DFT results

Calculations on an O atom (bonded to 2 Ga and 1 Zn; 3.22 Å from the defect) at an O vacancy (charge +2; the missing O was bonded to 1 In and 2 Ga; nearest metals Ga at 2.3 Å, In at 2.3 Å, Ga at 2.8 Å, Ga at 3.2 Å and Ga at 3.2 Å) in non-crystalline In–Ga–Zn oxide with [In]:[Ga]:[Zn] = 1:3:2 with DFT-r2SCAN (remark: not checked against measurements; a learned potential made the glass; without the cell's charged background, about 0.2 eV higher per unit of positive charge; with the core hole its sign may differ) yield an initial-state oxygen 1s core-electron binding energy minus its mean value in the film without defects of 0.07 eV and an O 1s binding energy shift in the initial-state approximation, relative to the same atom without the defect of -0.29 eV.
Calculations on an O atom (bonded to 3 Ga; to 1 In and 3 Ga without the defect; 3.42 Å from the defect) at interstitial H (charge -1; as H on metal; nearest metals Zn at 1.7 Å, Zn at 1.7 Å, Ga at 2.5 Å, Zn at 3.0 Å and Ga at 3.2 Å) in non-crystalline In–Ga–Zn oxide with [In]:[Ga]:[Zn] = 1:1:2 with DFT-r2SCAN (remark: not checked against measurements; a learned potential made the glass; usually not the lowest form at this charge; without the cell's charged background, about 0.2 eV higher per unit of positive charge; with the core hole its sign may differ) yield an initial-state oxygen 1s core-electron binding energy minus its mean value in the film without defects of -0.28 eV and an O 1s binding energy shift in the initial-state approximation, relative to the same atom without the defect of -0.40 eV.